{"formula": "low quartz (silicon dioxide)", "case": "(C_Si + Vac_O) complex, defect charge -2, C1 point symmetry", "xc": "HSE06 at r²SCAN's lattice", "remark": "the structure may be metastable in r2SCAN", "mean C–O distance (defect C to 2 O neighbours) [angstrom]": 1.423}
{"formula": "monoclinic hafnium dioxide", "sg": "P2₁/c", "case": "(C_O + Ti_Hf) complex, C1-symmetric defect at the 3-fold O site, q = +2", "xc": "r²SCAN", "mean C–O distance (defect C to 2 O neighbours) [angstrom]": 1.484, "total spin magnetic moment [μB]": 0}
{"formula": "monoclinic zirconium oxide", "sg": "P2₁/c", "case": "(C_O + Si_Zr) complex, C1-symmetric defect at the 3-fold O site, q = +4", "xc": "r²SCAN", "mean C–O distance (defect C to 2 O neighbours) [angstrom]": 1.276, "mean Si–O distance (defect Si to 2 O neighbours) [angstrom]": 1.721, "total spin magnetic moment [μB]": 0}
{"formula": "α-Al2O3", "sg": "R-3c", "case": "C on O's site, charge +3, C1 symmetry", "xc": "PBEsol at r²SCAN's lattice", "mean C–O distance (defect C to 2 O neighbours) [angstrom]": 1.430}